Crystal & System & Method & Remark & Result \\
\hline
the reaction AlClI2* → AlI2* + Cl* on Al/Ni-terminated NiAl(110) & - & RPBE//rev-vdW-DF2 & a pose with a barely broken bond is lower & E_a from the adsorbed reactant 0.41 eV \\
surface reaction CH3NCHC(CH2)O* → CH3NCC(CH2)O* + H* on the Ni-terminated δ-Ni2Si(100) surface (axes b < a < c) & - & r2SCAN+rVV10//rev-vdW-DF2 & the same calculation in rev-vdW-DF2 missed its lab check & E_a from the adsorbed reactant 0.95 eV \\
reaction MoO2(CH3C(O)CHC(CH2)O)(acac)* → MoO2(acac)* + CH3C(O)CHC(CH2)O* on Mo(321) & acac: acetylacetonate & rev-vdW-DF2 & this method missed its lab check; the barrier may be far too high, as the path may not begin at the reactant's lowest pose; an earlier saddle may be higher & E_a from the adsorbed reactant 0.74 eV \\
the reaction cyclo[CH2CH2CH2CH2CH2CH]* → cyclo[CH2CH2CH2CH2CHCH]* + H* on Ru/Si-terminated CsCl-type RuSi(110) & - & RPBE//rev-vdW-DF2 & - & E_a from the adsorbed reactant 0.94 eV \\
SiH2* → SiH* + H* on the Si-terminated Mo3Si(110) surface & - & r2SCAN+rVV10//rev-vdW-DF2 & the same calculation in rev-vdW-DF2 missed its lab check; the top lies below the separated reactants or products & E_a from the adsorbed reactant 0.16 eV \\
SiH2Br(ads) → SiHBr(ads) + H(ads) on Si-terminated tetragonal MoSi2(112) & - & optB88-vdW//rev-vdW-DF2 & the same calculation in rev-vdW-DF2 missed its lab check & E_a from the adsorbed reactant 0.75 eV \\
reaction Ru(PhEt)(chd)* → Ru(PhEt)* + chd* on Ru(0001) precovered with 7.5 NH per nm² & 1.59 nm² cell, PhEt: ethylbenzene, chd: 1,3-cyclohexadiene & r2SCAN+rVV10//rev-vdW-DF2 & the same calculation in rev-vdW-DF2 missed its lab check on clean surfaces' barriers; DFT didn't follow the whole path & E_a from the adsorbed reactant 2.11 eV; saddle-point energy with respect to the gaseous reactant 0.89 eV \\
WOCl4(ads) → WCl4(ads) + O(ads) on Si-terminated tetragonal WSi2(112) & - & rev-vdW-DF2 & this method missed its lab check; the surface itself rearranges; a lower path, on which other bonds change too, may exist; a reactant or product has no intact minimum & E_a from the adsorbed reactant 1.05 eV; saddle-point energy with respect to the gaseous reactant -1.27 eV \\